InNiO3 (Pnma, No. 62), (001) slab, 7.6-Å-thick slab / PBEsol / mean density of states in a window of roughly ±0.2 eV centred on EF 0.317 states/eV per atom / spin polarisation near the Fermi level -45.37 % / largest on-site spin moment 0.577 μB
Ti2Ir2Co2ZnIn (P-4m2), Sn substituting for In, 1 in 4 / mBEEF / mean density of states in a window of roughly ±0.4 eV centred on EF 0.362 states/eV per atom / spin polarisation near the Fermi level 42.56 % / total spin moment per cell 5.589 μB / largest on-site spin moment 1.285 μB
HfZrMo (I4mm, No. 107), (100) slab, 6.7-Å-thick slab / r²SCAN / mean distance to the closest neighbouring atom 2.699 Å / slab thickness between the outermost nuclei 5.058 Å / minimum distance between any two atoms 2.649 Å
Nb6FeRh (Pm-3), neutral Nb-on-Rh antisite, 32-atom cell / OFR2 / mean density of states in a window of roughly ±0.4 eV centred on EF 0.879 states/eV per atom
CdSn5Te2S4 (C2/m, No. 12) / HSE06 / calculated Eg 0.48 eV
Ir3Zn2 (R-3m, No. 166) / PBEsol / mean density of states in a window of roughly ±0.4 eV centred on EF 0.692 states/eV per atom
Ti3NiS6 (P-31c) / LDA / mean density of states in a window of roughly ±0.4 eV centred on EF 0.465 states/eV per atom
cadmium selenide (Fm-3m, No. 225), Hf_Cd, dopant: Hf, 12.5% / PBEsol / calculated energy gap between occupied and unoccupied states 0.000 eV